Calculated properties

## SrN2 in I4/mmm
r2SCAN meta-GGA results
electronic DOS in a window of about ±0.4 eV centered on the Fermi energy: 0.515 states/eV per atom